{"formula": "Na3InS3", "sg": "C2/c, monoclinic", "case": "(100) face", "xc": "r²SCAN", "surface energy σ [J/m2]": 0.34}
{"formula": "In3AsS3", "sg": "R3m", "case": "(11-23) surface", "xc": "r2SCAN+rVV10", "surface energy σ [J/m2]": 0.31}
{"formula": "CeCdV2O8", "sg": "I-4m2, tetragonal", "xc": "r2SCAN+U", "K0 [GPa]": 132}
{"formula": "Cd2Co3O8", "sg": "C2/m, monoclinic", "xc": "Meep, on r2SCAN with the gap of HSE06", "wire-grid polarizer extinction ratio at 193 nm [dB]": 25.6, "TM transmittance of the wire-grid polarizer at 193 nm [%]": 28}